First-principles data

## orthorhombic Nb₁₂TaVZr₂ in Imm2
r2SCAN+SOC results
remark: doubtful: it includes the strain energy of another functional's geometry
formation energy referenced to the Amm2 phases of ZrTaNb₆ and ZrVNb₆: -0.660 meV per atom